The (100) face of YMnFeSi₂ (I4̄m2) (slab thickness = 5.8 Å) was studied in HSE06, where its magnetic moment equals 1.15 μB per atom. Within HISS, the point defect Al_B (8-fold site) in CaW₂B₆ (Immm) (1 of 18 replaced) is found to have a density of states within about 0.4 eV of the Fermi level of 0.230 states/eV per atom. Within r²SCAN+rVV10, an atomically thin sheet of AlCl₃ (R3̄) (3L) is found to have a calculated smallest direct gap of 6.173 eV. Within HSE06, the (0001) face of NiGeO₃ (R3̄) (slab thickness = 4.5 Å) is found to have a mean distance to the nearest neighbour of 1.875 Å, a distance between the film's outermost nuclei of 3.126 Å and a shortest distance between two atoms of 1.873 Å. MoPt₉Cu₂ (P4/mmm) was studied in r²SCAN+D3(BJ)-ATM, where its density of states within about 0.4 eV of the Fermi level equals 0.915 states/eV per atom. The neutral point defect Al_Zn in Ir₂ZnAl (P4/mmm) (supercell size: 32 atoms) was studied in r2SCAN, where its mean outward shift of the defect site's first shell of neighbours equals -0.022 Å and its largest shift of a host atom equals 0.022 Å. Within r²SCAN+D3(BJ), the point defect Cu_Ni in O1-NiO₂ (1 of 9 replaced) is found to have a lattice constant a of 2.785 Å, a lattice constant c of 4.335 Å, a mean distance from the doped site to its 6 nearest neighbours of 1.910 Å and a change in volume per atom of -0.493 %. The neutral point defect Vac_Na (site 2 of 2) in Na₂TlInS₄ (P2/m) (supercell size: 32 atoms) was studied in HSE06, where its calculated widest gap near the Fermi level equals 1.401 eV, its calculated gap between filled and empty levels equals 0.000 eV, its net spin moment of the cell equals 1 μB and its largest spin moment on one atom equals 0.091 μB. Within PBEsol, the (100) face of CrPd₈ (I4/mmm) (slab thickness = 4.1 Å) (remark: not the ground state) is found to have a work function of 4.77 eV. Within HSE06, the neutral point defect Vac_Zn (site 1 of 2) in Zn₂SnAs₃ (Cc) (36-atom simulation cell, with respect to the elemental phases) (remark: doubtful: it includes the strain energy of another functional's geometry) is found to have a formation energy of -0.08 eV. A film with its surfaces parallel to the (110) planes of ZrCu₂In (t ≈ 9 Å, outermost Cu atoms replaced with Au) was studied in r2SCAN, where its work function equals 4.81 eV. The (100) face of Zn₄Ga₅Al₂ (C2/m) (slab thickness = 10.4 Å) was studied in N12, where its density of states within about 0.2 eV of the Fermi level equals 0.336 states/eV per atom.